Calculated properties

Pca21 HfO2(100) on Fm-3m HfN(100) was studied in r²SCAN+rVV10 (remark: this method missed its lab check), where its film material's bulk static relative permittivity normal to the interface equals 18.5 and its high-frequency relative permittivity ε<sub>∞</sub> of the film's bulk crystal along the interface normal equals 4.67.